Computed values

* F(ads) on Mo(110) predosed with F to 3.6 atoms per nm², 1.12 nm² cell: r2SCAN+rVV10//rev-vdW-DF2 (remark: the same calculation in rev-vdW-DF2 missed its lab check on clean surfaces) binding energy to the surface (negative if bound) -5.18 eV, change in adsorption energy relative to the clean surface (positive = weaker binding) -0.04 eV
* GaEt3 adsorbed on a free monolayer of MoS2, coverage 0.72 per nm², intact: rev-vdW-DF2//r2SCAN+rVV10 (remark: not checked against measurements) ΔE_ads (negative means binding) -0.70 eV